Computed values

| Formula | Symmetry | System | Method | Result | experimental value |
|---|---|---|---|---|---|
| ordered Ta0.5Nb0.5MoAl6 | No. 47 | neutral Al antisite on the Mo site, 32-atom host supercell | DFT (PBEsol) | average DOS within approximately ±0.4 eV of the Fermi level 0.400 states/eV per atom | - |
| anatase-type ZrO2 | - | (110) facet, t_film = 7.1 Å | HSE06@PBE | conduction band minimum below the vacuum level 1.9 eV | ZrO2 (phase not stated): electron affinity = 2.4 eV |
| Zr5TiN6 | No. 47 | substitutional Hf impurity at the Zr site (site 1 of 3), on 1 of 10 sublattice sites | DFT (PBE) | average DOS within approximately ±0.4 eV of the Fermi level 0.354 states/eV per atom | - |
| Ti4CN3 | No. 166 | substitutional O impurity at the N site (site 2 of 2), with 8.33% oxygen | r2SCAN meta-GGA | average DOS within approximately ±0.4 eV of the Fermi level 0.362 states/eV per atom | - |
| trigonal Te | No. 152 | (0001) facet, t_film = 6.0 Å | r2SCAN meta-GGA | ionisation energy 5.9 eV | Te (P3121): ionisation energy = 4.9 eV (sum of gap and electron affinity) |
| AgCuAl2 | No. 8 | - | PET-OMAD-S (machine-learned potential) | lowest optical-branch frequency at the BZ center (negative for an imaginary mode) 126.2 cm⁻¹ | - |
| L21 Co2CrSi | - | (110) facet, t_film = 4.0 Å | BLYP | average DOS within approximately ±0.2 eV of the Fermi level 1.201 states/eV per atom; spin polarisation in the vicinity of the Fermi level 47.81 %; max. atomic spin moment ms 2.592 μ_B | - |
| MgHg2Te3 | No. 119 | (100) facet, t_film = 6.9 Å | PBE+D3 | conduction band minimum below the vacuum level 3.7 eV | - |